First-principles data

With r2SCAN with HSE06 band edges, we obtain for a Se-for-S substitution (Se_S) in monoclinic KTaS5 (P21/c) (atomic position 4e: 0.45, 0.08, 0.05) (remark: further charges may be stable) an unpaired electron count at charge +1 of 1 and an unpaired electron count at charge 0 of 0.00.